{"formula": "Nb2N", "sg": "P-31m, trigonal", "case": "Li dissolved, chemical potentials bounded by the elemental phases or spontaneous vacancy formation, competing compounds not considered", "xc": "r2SCAN", "remark": "this method missed its lab check", "equilibrium activation energy of diffusion by Nb vacancies, from its most stable site (Nb-rich) [eV]": 5.78, "equilibrium activation energy of diffusion by Nb vacancies, from its most stable site (N-rich) [eV]": 4.20}
{"formula": "NbSi2", "sg": "P6_222, hexagonal", "case": "V dissolved, chemical potentials bounded by the elemental phases or spontaneous vacancy formation, competing compounds not considered", "xc": "RPBE on r²SCAN geometries", "remark": "the same calculation in r2SCAN missed its lab check; this route is in doubt", "equilibrium activation energy of diffusion by Nb vacancies, from its most stable site (Nb-rich) [eV]": 8.20, "equilibrium activation energy of diffusion by Nb vacancies, from its most stable site (Si-rich) [eV]": 6.62}